Q: What does MACE-MPA-0 (machine-learned potential) give for RbNaLiH3 (Imm2) (remark: doubtful: the cell and its end members may not have kept one structure)?
A: The enthalpy of mixing ΔH_mix from the Immm end members RbNa2H3 and RbLi2H3 is 17.11 meV per atom.